Calculations on a neutral vacancy on the Zr sublattice in Hf3ScZr2 (space group P-62m) (48-atom cell, from the pure elements) with PBEsol yield a formation energy E_f of 2.6 eV.

Calculations on a neutral Cr-on-Hf antisite in HfCrAl6 (space group P4/mmm) (32-atom cell, from the pure elements) with PET-OMat-S (machine-learned potential) yield a formation energy E_f of 1.1 eV.

With MACE-MPA-0 (machine-learned potential), we obtain for a neutral N interstitial in Al4Co2CuNi (space group Amm2) (32-atom cell, from the pure elements) a formation energy E_f of 1.0 eV.

With r2SCAN+D4, we obtain for a neutral Ga interstitial in LiGaAs2O7 (space group C2) (33-atom cell, from the pure elements) a formation energy E_f of 2.1 eV.

Calculations on neutral interstitial Te in MoTe8TiW2 (space group Pmm2) (24-atom cell, from the pure elements) with rVV10 (remark: doubtful: a reported test of magnetic order or of stability may not show what is said of it) yield a formation energy E_f of 2.6 eV.

Calculations on a neutral vacancy on the Nb sublattice (site 3 of 5) in MoNb14Ta (space group P4/mmm) (32-atom cell, from the pure elements) with r2SCAN+SOC (remark: doubtful: it includes the strain energy of another functional's geometry) yield a formation energy E_f of 2.8 eV.

With PET-OMat-S (machine-learned potential), we obtain for a neutral vacancy on the Sc sublattice (site 2 of 2) in C2Sc4SeSn (space group P-6m2) (32-atom cell, from the pure elements) a formation energy E_f of 5.4 eV.

With HSE06, we obtain for a neutral vacancy on the P sublattice (next to 3 Pt) in La2P2PdPt (space group P-6m2) (24-atom cell, from the pure elements) (remark: doubtful: it includes the strain energy of another functional's geometry) a formation energy E_f of 3.5 eV.

Calculations on a neutral vacancy on the Ag sublattice in AgInTe2 (space group P-4m2) (32-atom cell, from the pure elements) with LDA yield a formation energy E_f of 0.4 eV.

Calculations on a neutral vacancy on the La sublattice (3-fold site) in Ge5La8Sb (space group I-4) (28-atom cell, from the pure elements) with r2SCAN yield a formation energy E_f of 2.8 eV.

Calculations on neutral interstitial N in HfN (space group P6_3/mmc) (36-atom cell, N-rich) with PET-MAD-S 1.6 (machine-learned potential) yield a formation energy E_f of 3.5 eV.

With PBEsol, we obtain for a neutral Cu interstitial in Ga2AlBAs4 (space group Cm) (48-atom cell, from the pure elements) a formation energy E_f of 1.6 eV.

With MACE-MPA-0 (machine-learned potential), we obtain for a neutral vacancy on the As sublattice (site 2 of 3) in AlAs3Ga4N2 (space group R3m) (30-atom cell, from the pure elements) a formation energy E_f of 1.0 eV.

With SOGGA11, we obtain for a neutral Ga-on-Sn antisite in Y6GaSn2 (space group P-62m) (27-atom cell, from the pure elements) (remark: doubtful: it includes the strain energy of another functional's geometry) a formation energy E_f of 0.9 eV.

Calculations on a neutral N interstitial in TaNbN2 (space group P-3m1) (36-atom cell, from the pure elements) with MS-PBEl (remark: doubtful: it includes the strain energy of another functional's geometry) yield a formation energy E_f of 3.4 eV.

With PBEsol, we obtain for a neutral N vacancy in Co3CuN (space group Pm-3m) (35-atom cell, from the pure elements) a formation energy E_f of 0.8 eV.

With PBEsol, we obtain for a neutral vacancy on the As sublattice (site 4 of 7) in Al2As7GaIn4 (space group Cm) (42-atom cell, from the pure elements) (remark: doubtful) a formation energy E_f of 2.5 eV.

With LDA, we obtain for a neutral Nb antisite on the Pd site in Fe4NbPd (space group F-43m) (24-atom cell, from the pure elements) (remark: doubtful: it includes the strain energy of another functional's geometry) a formation energy E_f of -0.7 eV.

Calculations on a neutral Ir antisite on the Sb site (4-fold site) in IrRh4Sb3Sr2 (space group P-4m2) (30-atom cell, from the pure elements) with PET-MAD-S 1.6 (machine-learned potential) yield a formation energy E_f of 1.8 eV.

Calculations on neutral interstitial Nb in C2NbTa (space group P-6m2) (32-atom cell, from the pure elements) with PET-OMat-S (machine-learned potential) yield a formation energy E_f of 3.7 eV.

With r2SCAN+D3(BJ), we obtain for a neutral Al antisite on the Cu site (site 3 of 3) in AlCa2Cu4Zn3 (space group P-4m2) (30-atom cell, from the pure elements) a formation energy E_f of 0.1 eV.

Calculations on a neutral O interstitial in AlNi (space group I4_1/amd) (36-atom cell, Ni-rich) with SOGGA (remark: doubtful: it includes the strain energy of another functional's geometry) yield a formation energy E_f of -0.6 eV.

With HSE06, we obtain for a neutral vacancy on the Rh sublattice (site 3 of 3) in Al6PtRh5 (space group Cmmm) (36-atom cell, from the pure elements) (remark: doubtful: it includes the strain energy of another functional's geometry) a formation energy E_f of 2.4 eV.

Calculations on a neutral C antisite on the S site in CLiNS (space group Pnma) (32-atom cell, from the pure elements) with SCAN (remark: doubtful: it includes the strain energy of another functional's geometry) yield a formation energy E_f of 4.4 eV.